DFT results

- (110) FeNi₄Pd surface in C2/m, 12.8 Å thick film: HSEsol N(E) within ~0.2 eV of EF 0.260 states/eV per atom, spin polarization around the Fermi energy -22.63 %, maximum local spin moment 3.504 Bohr magnetons
- Ag₂Sn, (100)-oriented slab, thickness ≈ 7 Å, Bi substituted for the outermost Sn: DFT (LDA) (remark: doubtful) N(E) within ~0.2 eV of EF 0.290 states/eV per atom